compound & case & functional & remark & O-H bond length (charge state 0) [Å] & harmonic O-H stretch wavenumber (charge state 0) [cm-1] & anharmonic O-H stretch wavenumber (charge state 0) [cm-1] & harmonic O-D stretch wavenumber (charge state 0) [cm-1] & anharmonic O-D stretch wavenumber (charge state 0) [cm-1] \\
\hline
As dangling bond (backed by one Al, one Ga and one In) with added OH near the interface of Al2O3 on As-terminated In0.5Ga0.5As(001) & top interface Al2O3/In0.5Ga0.5As(001) with As termination, no. 1, 1.1 Å on the In0.5Ga0.5As side & DFT-r2SCAN & one site in one model; the passivant doesn't stay bonded at the defect; the defect moves or rebonds away from this site; this method missed its lab check & 0.962 & 3783 & 3596 & 2754 & 2654 \\
Si dangling bond (backed by two O and one Si) with added OH near the interface of SiO2 on Si(111) & depth in a-SiO2 = 1.4 Å, relative to interface 1 & DFT-r2SCAN & one site in one model; this method missed its lab check & 0.968 & 3684 & 3478 & 2682 & 2573 \\